Simulation summary

formula & case & theory & remark & result \\
\hline
the reaction CF3C(O)2CC(CF3)O* → CC(CF3)O* + CF3C(O)O* on Rh(211) & - & optB88-vdW//rev-vdW-DF2 & the same calculation in rev-vdW-DF2 missed its lab check & activation barrier from the adsorbed reactant 0.29 eV \\
dissociation of adsorbed NCCN into 2 adsorbed CN on Mo(321) & - & r2SCAN+rVV10//rev-vdW-DF2 & the same calculation in rev-vdW-DF2 missed its lab check & activation barrier from the adsorbed reactant 0.02 eV \\
decomposition of chemisorbed or physisorbed CH$_{3}$N(CH)CH$_{3}$ to surface-bound CH$_{3}$N(C)CH$_{3}$ and H on Al/Rh-terminated RhAl(110) & - & r2SCAN+rVV10//rev-vdW-DF2 & the same calculation in rev-vdW-DF2 missed its lab check & activation barrier from the adsorbed reactant 0.42 eV \\
the reaction Ru(cymene)(chd)* → Ru(cyclo[C(C(CH3)2)CHCHC(CH3)CHCH])(chd)* + H* on Ru(0001) & chd: 1,3-cyclohexadiene, cymene: p-cymene & r2SCAN+rVV10//rev-vdW-DF2 & the same calculation in rev-vdW-DF2 missed its lab check & activation barrier from the adsorbed reactant 0.25 eV; energy of the transition state relative to the gas-phase reactant -2.09 eV \\
reaction Ir(acac)* → Ir(CH3C(O)CC(CH3)O)* + H* on Ir(211) & acac: acetylacetonate & r2SCAN+rVV10//rev-vdW-DF2 & the same calculation in rev-vdW-DF2 missed its lab check & activation barrier from the adsorbed reactant 0.81 eV \\
elementary step CCHCHCHCC* + * → CHCHCHC* + C2* on Al-terminated Al$_{3}$Ti(110) & - & rev-vdW-DF2 & this method missed its lab check; the barrier may be too low, as DFT didn't follow the whole path & activation barrier from the adsorbed reactant 1.01 eV \\
CHCCCHC(ads) → CHCC(ads) + CHC(ads) on C49-TiSi$_{2}$(021) (Si termination, a < c < b) & - & optB88-vdW//rev-vdW-DF2 & the same calculation in rev-vdW-DF2 missed its lab check; the surface itself rearranges & activation barrier from the adsorbed reactant 1.13 eV \\
reaction Sc(cyclo[CCHCHCHCH])Cp2* → ScCp2* + cyclo[CCHCHCHCH]* on Al/Sc-terminated Al3Sc(111) & - & rev-vdW-DF2 & this method missed its lab check; the surface itself rearranges & activation barrier from the adsorbed reactant 0.75 eV \\